compound; symmetry; case; theory; remark; substitutional energy [eV]
stannite Ag2ZnSnS4; -; tungsten at the tin position, 1/4 substitution; r2SCAN; -; 1.09
Ti3ZnAl; C2/c, no. 15; silicon at the aluminum position, 1/6 substitution; MACE-MPA-0 (machine-learned potential); -; -0.45
B2 PdAl; Pm-3m; Hf substituting for Pd, 1 in 16; HSE06; doubtful; 2.74
HfTi2N3; P4/nmm; S substituting for N (next to 6 Ti), 1 in 24; PBEsol; doubtful; 2.11
rock-salt GaTe; Fm-3m; Sn substituting for Ga, 1 in 27; r2SCAN; -; 0.27
Sr2Au3Ga; Pmm2, no. 25; zinc at the gallium position, 1/4 substitution; HSE06; -; 0.23
SiO2; Cc, no. 9; antimony at the silicon position (site 2 of 2), 1/12 substitution; PET-OMat-S (machine-learned potential); -; 6.01
4Hb-TaSe2; P63/mmc; Ru substituting for Ta (site 2 of 2), 1 in 12; vdW-DF3-opt1; -; 0.77
BaIr2BP; I4mm; C substituting for B, 1 in 5; HSE06; -; 1.96
SrPtCuZn; R3m, no. 160; mercury at the zinc position, 1/8 substitution; HSE06; -; 0.49
Sc3Zr; C2/m, no. 12; niobium at the scandium position (site 1 of 3), 1/24 substitution; r2SCAN+SOC; doubtful: it includes the strain energy of another functional's geometry; 0.26
B3 BeTe; -; platinum at the beryllium position, 1/16 substitution; r2SCAN; -; 2.13
Sb4Te3; C2/m, no. 12; arsenic at the antimony position (site 4 of 4), 1/24 substitution; rVV10; -; 0.36
Ca2RuAg3O6; C2/m; Cd substituting for Ag (3-fold site), 1 in 9; r2SCAN+D3(BJ); "not the ground state; doubtful: it includes the strain energy of another functional's geometry"; -0.90
RuRhAl2; Fm-3m, no. 225; iridium at the rhodium position, 1/8 substitution; PET-OMat-S (machine-learned potential); -; 0.17
Sc2CrC2; C2/m, no. 12; manganese at the chromium position, 1/6 substitution; SevenNet-0 (machine-learned potential); -; 0.05
Sr2Ir2InSi; P4mm, no. 99; barium at the strontium position (9-fold site), 1/8 substitution; PET-OMAD-S (machine-learned potential); -; 0.25
Sn3ZnO4; Amm2; Cd substituting for Zn (site 1 of 2), 1 in 4; HSE06+D3(BJ); doubtful: it includes the strain energy of another functional's geometry; 0.39
La5Pd2Al; Fmmm, no. 69; zinc at the aluminum position, 1/4 substitution; r2SCAN; -; 0.34
ZrRh5Si; P4/mmm, no. 123; palladium at the rhodium position (11-fold site), 1/20 substitution; HSE06; doubtful: it includes the strain energy of another functional's geometry; -0.06
HfTi2In; P4/mmm; Pb substituting for In, 1 in 8; rev-vdW-DF2; doubtful: it includes the strain energy of another functional's geometry; 0.69
ordered Zr0.5Ti0.5Te2; P2/m, no. 10; bismuth at the tellurium position (next to 1 Ti and 2 Zr), 1/16 substitution; optB88-vdW; doubtful: it includes the strain energy of another functional's geometry; 1.37
L12 TaCo3; -; molybdenum at the tantalum position, 1/8 substitution; MACE-MPA-0 (machine-learned potential); -; 0.94
Ru4Cu3O12; Im-3, no. 204; phosphorus at the oxygen position, 1/24 substitution; r2SCAN+D3(BJ)-ATM; doubtful: it includes the strain energy of another functional's geometry; 2.37
CdSnP2 chalcopyrite; -; rhenium at the cadmium position, 1/10 substitution; r2SCAN; doubtful; 1.94
CuGaW2O8; C2/c, no. 15; phosphorus at the oxygen position (next to 1 Cu and 2 W), 1/32 substitution; PBEsol; -; 5.41
YScN2; C2, no. 5; sulfur at the nitrogen position (site 1 of 3), 1/24 substitution; HSE06; -; 0.14
CaRh3Ga2; P6/mmm, no. 191; zinc at the gallium position, 1/12 substitution; r2SCAN; -; 0.92
ordered CdSe0.75Te0.25; Pm, no. 6; arsenic at the selenium position (site 3 of 3), 1/12 substitution; r2SCAN+D3(BJ)-ATM; doubtful: it includes the strain energy of another functional's geometry; 2.19
PtIn2; Fm-3m; Pd substituting for In, 1 in 16; TPSS; doubtful: it includes the strain energy of another functional's geometry; 0.54
TaW6Al; P4/mmm, no. 123; germanium at the aluminum position, 1/4 substitution; r2SCAN+D3(BJ)-ATM; -; 0.72
MgScRhZn; F-43m, no. 216; palladium at the rhodium position, 1/8 substitution; LDA; doubtful: it includes the strain energy of another functional's geometry; -0.27